First-principles data

Sn-substituted Pca2₁ Hf0.5Zr0.5O2, 6.25% of cation sites, (001) film at +2% biaxial strain, one quasi-random Hf15Zr15Sn2O64 cell by r²SCAN+rVV10 → average length of bonds to O 2.143 Å